{"formula": "β-Si3N4 (0001) surface with NH2 and NH densities of 6.0 and 6.0 nm⁻², respectively", "case": "reaction N-H* + Fe(iPr-amd)2 → N-Fe(iPr-amd)* + HiPr-amd (first ligand exchange; iPr-amd = N,N'-diisopropylacetamidinato), 1.50 nm² supercell", "xc": "transition-state theory on r2SCAN+rVV10", "remark": "this method missed its lab check on barriers; the products lie above the transition state", "common logarithm of the rate constant in s⁻¹ for the adsorbed reactant to cross the barrier at 100 °C": 6.3, "common logarithm of the rate constant in s⁻¹ for the adsorbed reactant to cross the barrier at 200 °C": 7.6, "common logarithm of the rate constant in s⁻¹ for the adsorbed reactant to cross the barrier at 300 °C": 8.5, "common logarithm of the rate constant in s⁻¹ for the adsorbed reactant to cross the barrier at 400 °C": 9.1}
{"formula": "clean Si0.5Ge0.5(001)-2×1, strained to the lattice of Si (−2.0%)", "case": "reaction SiH3CH3(g) → SiH2CH3* + H* (dissociative adsorption; SiH2CH3 goes to the Ge atom and H to the Si atom) at the two atoms of one dimer (bare Si and bare Ge), 2.36 nm² cell", "xc": "transition-state theory on r2SCAN+rVV10", "remark": "this method missed its lab check on barriers; one random arrangement of the alloy", "common logarithm of the rate constant in s⁻¹ for the adsorbed reactant to cross the barrier at 800 °C": 10.7, "common logarithm of the rate constant in s⁻¹ for the adsorbed reactant to cross the barrier at 1000 °C": 11.1}
{"formula": "bare Si(100), with buckled dimers (p(2×2))", "case": "reaction SiH2Cl2 → SiH2Cl* + Cl* (dissociative adsorption), 1.18 nm² cell", "xc": "transition-state theory on r2SCAN+rVV10", "remark": "this method missed its lab check on barriers; a barrierless path may exist", "lg(k/s⁻¹) for passage over the barrier from the adsorbed state at 400 °C": 11.3}
{"formula": "hydroxylated α-cristobalite SiO2(101) with 4.9 single silanols per nm²", "case": "reaction O-WF5* + AlEt3 → O-WEtF4* + AlEt2F (ligand swap with a co-reactant; following O-H* + WF6 → O-WF5* + HF; the grafted W is bonded to one O of the surface), 1.63 nm² supercell", "xc": "transition-state theory on HSE06-D3(BJ)//r2SCAN+rVV10", "remark": "not checked against measurements; the products lie above the transition state", "common logarithm of the rate constant in s⁻¹ for the adsorbed reactant to cross the barrier at 100 °C": 3.3, "common logarithm of the rate constant in s⁻¹ for the adsorbed reactant to cross the barrier at 200 °C": 5.1, "common logarithm of the rate constant in s⁻¹ for the adsorbed reactant to cross the barrier at 300 °C": 6.3, "common logarithm of the rate constant in s⁻¹ for the adsorbed reactant to cross the barrier at 400 °C": 7.1}
{"formula": "otherwise clean Ge(001)-2×1", "case": "reaction SbH* → Sb* + H* (decomposition of an adsorbed fragment; the group's H moves to a surface Ge atom that is three or more bonds from its site) bridging neighbouring atoms of two dimers in one row (Ge and Ge), 2.56 nm² cell", "xc": "transition-state theory on HSE06-D3(BJ)//r2SCAN+rVV10", "remark": "r2SCAN+rVV10 missed its lab check on barriers", "lg(k/s⁻¹) at 300 °C": 2.2, "lg(k/s⁻¹) at 400 °C": 4.0, "lg(k/s⁻¹) at 500 °C": 5.2}
{"formula": "2×1-reconstructed Ge(001), otherwise Cl-terminated", "case": "reaction Br* + H* → HBr(g) (recombinative desorption) at the two atoms of one dimer (Ge-Br and Sn-H), 2.56 nm² supercell", "xc": "transition-state theory on r2SCAN+rVV10", "remark": "this method missed its lab check on barriers; the products lie above the transition state", "lg(k/s⁻¹) at 300 °C": 2.1, "lg(k/s⁻¹) at 400 °C": 3.7, "lg(k/s⁻¹) at 500 °C": 4.9}
{"formula": "F-terminated α-Al2O3(0001) (15.3 F/nm²)", "case": "ligand transfer F* + In(CH3)3 → CH3* + InF(CH3)2, which hands CH3 to a top Al atom (originally bonded to 3 O and 3 F), 1.37 nm² supercell", "xc": "transition-state theory on HSE06-D3(BJ)//r2SCAN+rVV10", "remark": "r2SCAN+rVV10 missed its lab check on barriers; the products lie above the transition state", "lg(k/s⁻¹) at 150 °C, reactant already adsorbed": -5.1, "lg(k/s⁻¹) at 250 °C, reactant already adsorbed": -1.8, "lg(k/s⁻¹) at 350 °C, reactant already adsorbed": 0.5}
{"formula": "hydroxylated monoclinic-phase HfO2(-111) at 2.3 terminal OH, 2.3 bridging OH and 2.3 H2O per nm²", "case": "reaction O-H* + AlCl3 → O-AlCl2* + HCl (first ligand exchange), cell area 1.31 nm²", "xc": "transition-state theory on RPBE//r2SCAN+rVV10", "remark": "r2SCAN+rVV10 missed its lab check on barriers; other bonds change too", "lg(k/s⁻¹) for passage over the barrier from the adsorbed state at 100 °C": 8.2, "lg(k/s⁻¹) for passage over the barrier from the adsorbed state at 200 °C": 9.1, "lg(k/s⁻¹) for passage over the barrier from the adsorbed state at 300 °C": 9.8, "lg(k/s⁻¹) for passage over the barrier from the adsorbed state at 400 °C": 10.2}